* PbS₂Sn (101̄0) surface (P3̄m1), 11.9 Å film: PBEsol (remark: doubtful: the cells may differ in a second way, such as a distortion that only some of them made, so their differences needn't come from the stated change) ionization potential (IP) 4.79 eV